Simulation summary

CuAu-ordered AgInSe2 (P-4m2, #115) by DFT-HSE06 => calculated direct band gap 0.73 eV [experimental value: AgInSe2 (chalcopyrite, I-42d): band gap = 1.24 eV (300 K)]